Calculations on Ba4YMn3O12 in R-3m, #166 (T/K = 600) with r2SCAN+U yield a median mean free path of heat-carrying phonons of 3.8 nm, a median vg of heat-carrying phonons of 2.3 km/s and a thermal-conductivity-weighted median phonon lifetime of 2.0 ps.